Calculated properties

Calculations on GeS (germanium(II) sulfide) in #194 with RPBE yield a DOS within ~0.4 eV of EF of 0.107 states/eV per atom. With MACE-MPA-0 (machine-learned potential), we obtain for NbRh2 in #181 (pressurized to 4.5 GPa) a volume per atom of 15.3 Å³ per atom. Calculations on MnS in P63/mmc (at 15 GPa) with LDA yield a net spin moment of 0.00 μ_B/atom. With PBEsol, we obtain for AgCuCl2 in #156 (+3.6% isotropic strain within the (0001) plane) (remark: doubtful: the gap is so narrow that the bands may be inverted) an average electron effective mass of 0.19 m₀.